Simulation summary

According to rev-vdW-DF2, the reaction Mo(acac)2* → Mo(acac)* + acac* on Mo(321) (acac: acetylacetonate) (remark: an earlier saddle may be higher) has a TS Mo···C distance (bond cleavage) of 2.74 Å, a magnitude of the TS imaginary frequency with the slab atoms held fixed of 61 1/cm, a Bader charge on the adsorbate in the transition state (net) of -1.76 e and a ZPE difference between transition state and initial state of 0.03 eV.